DFT results

## NaCl-type TbP, hole transport
r2SCAN with spin–orbit coupling results
remark: The undoped crystal's own electrons and holes change the coefficient by 10 μV/K or more up to 10²⁰ per cm³ at 300 K, up to 10²¹ at 600 K and up to 10²¹ at 900 K, and the second set's often at heavier doping and lower temperature too. Those values, of which some even have their sign reversed, hang on the overlap, and on giving electrons and holes the same relaxation time. r2SCAN can close a real gap. In the DFT code and without spin-orbit coupling, HSE06 gives these bands no gap
Seebeck coefficient at room temperature and a carrier concentration of 1e+18 cm⁻³: -4 uV/K
Seebeck coefficient at room temperature and a carrier concentration of 1e+19 cm⁻³: -4 uV/K
Seebeck coefficient at room temperature and a carrier concentration of 1e+20 cm⁻³: -3 uV/K
Seebeck coefficient at room temperature and a carrier concentration of 1e+21 cm⁻³: 11 uV/K

## P2 Sb1 Se6 Tl1 in #4
r2SCAN and r2SCAN+rVV10 results
clamped-ion dielectric permittivity ε(∞): 8.57
ionic dielectric constant: 11.0
refractive index n: 2.93
birefringence magnitude: 0.198
below-gap reflectance: 0.241
electronic contribution to the polarizability: 46.2 Å³ per formula unit

## Bi2 Mg1 Ni2 Ti1 in #122
r2SCAN meta-GGA results
low-frequency dielectric constant: 32.7

## Al2 Au1 Cu1 O4 in #187, absolute temperature 600 K
r2SCAN meta-GGA results
lattice thermal conductivity along the a axis within a single 100 nm grain: 14 W/(m·K)
intragrain lattice thermal conductivity along b for a grain size of 100 nm: 14 W/(m·K)
lattice thermal conductivity along the c axis within a single 100 nm grain: 5.2 W/(m·K)